- bare β-Si3N4(0001), surface Si atom (bonded to 3 N, and to O of the adsorbate; 0.3 Å below the adsorbate-free surface's top heavy atom) beside intact adsorbed dicobalt hexacarbonyl tert-butylacetylene, coverage 0.67 per nm²: r2SCAN on r2SCAN+rVV10 geometries (remark: the surface is metastable, as it has a lower form; partly dissociated, with a bond stretched by over 18%; at best metastable, as a reacted form is lower; a bond of the surface opens) Bader charge of Si (ground state) 3.10 e, Bader charge of Si (with the core hole, counting its charge) 3.08 e
- luzonite Ga3AlAs4 in P-43m, Ag on Ga's site, an ordered alloy: DD-RSH-CAM (remark: a charge may not be stable; less sure for a partly filled d or f shell) transition level above valence band (+1/0) 0.00 eV, transition level below conduction band (+1/0) 1.89 eV, transition level above valence band (0/-1) 0.43 eV, transition level below conduction band (0/-1) 1.46 eV, transition level above valence band (-1/-2) 0.80 eV, transition level below conduction band (-1/-2) 1.10 eV
- In-Zn-O in the amorphous phase (In:Zn at. ratio 5:1), O atom (bonded to 4 In; 3.52 Å from the defect) at an O vacancy with one H 2.1 Å away (charge -1; as H on metal; the missing O was bonded to 3 In; the metals nearest to the vacant site are In at 1.7 Å, In at 1.8 Å, In at 2.2 Å, In at 3.6 Å and In at 3.9 Å): LAK on r2SCAN geometries (remark: such values missed their lab check; a learned potential made the glass; the structure isn't a minimum in HSE06; metals trap two of the electrons, and in HSE06 such forms are almost never as stable as charge +1) quadrupole coupling C_Q of ¹⁷O 1.60 MHz
- In-Ga-O in the amorphous phase (In:Ga at. ratio 2:1), O atom (bonded to 3 In and 2 Ga at 2.06 to 2.54 Å), quenched, defect-free, sample ID 3: r2SCAN with semicore states (remark: such values missed their lab check; a learned potential made the glass) quadrupole coupling C_Q of ¹⁷O -2.45 MHz
- a-In–Ga–Zn–O with cation ratio In:Ga:Zn = 3:1:2, metal with a share of the trapped electrons at interstitial H (charge -1; with two electrons trapped on metals): r2SCAN (remark: such values missed their lab check, which had only other elements; a learned potential made the glass; most sites may ionize in a larger cell; some sites aren't minima in HSE06; most sites include a lasting rearrangement of the glass; most sites are probably less stable than at charge +1) size of the quadrupole coupling C_Q of ¹¹⁵In (mean over 34 sites where that is In) 265 MHz, size of the quadrupole coupling C_Q of ¹¹⁵In (lowest of 34 sites where that is In) 93 MHz, size of the quadrupole coupling C_Q of ¹¹⁵In (highest of 34 sites where that is In) 419 MHz, scatter (1σ) of the size of the quadrupole coupling C_Q of ¹¹⁵In (over 34 sites where that is In) 83 MHz, size of the quadrupole coupling C_Q of ¹¹⁵In (mean over the 16 sites where it's bonded to 4 O) 259 MHz
- amorphous In-Zn oxide (In:Zn = 2:1), O atom (bonded to 3 In and 1 Zn; 3.47 Å from the defect) at an O vacancy (charge +2; the missing O was bonded to 2 In and 1 Zn; nearest metals Zn at 1.5 Å, In at 2.1 Å, Zn at 2.7 Å, In at 2.9 Å and Zn at 3.1 Å): HSE06 on r2SCAN geometries (remark: such values missed their lab check; a learned potential made the glass; the sign means little, as η is near 1) quadrupole coupling C_Q of ¹⁷O 2.74 MHz
- one Kr atom on free-standing monolayer h-BN with a triangular 16-atom hole (ten B and six N) whose 12 rim atoms are replaced by O, the relaxed defect's two sides differ, and one is called the upper, in its physisorption well on the upper side: r2SCAN+rVV10 height above the sheet's mid-plane 2.55 Å, lateral distance from the defect's centre 3.00 Å, Bader charge of Kr 0.00 e, shortest distance from the guest Kr to the sheet's O 3.55 Å, shortest distance from the guest Kr to the sheet's B 3.82 Å, largest displacement of an atom of the sheet 0.07 Å
- reaction Si3H8* + F* → SiH3SiH2SiH2* + HF* on Si-terminated PtSi(011) (axes b < a < c) precovered with 5.1 F per nm², slab area 1.58 × 10⁻¹⁴ cm² per cell: rev-vdW-DF2 (remark: not checked against measurements; it may split as it lands; the surface itself rearranges) reaction energy (each species adsorbed separately) 0.54 eV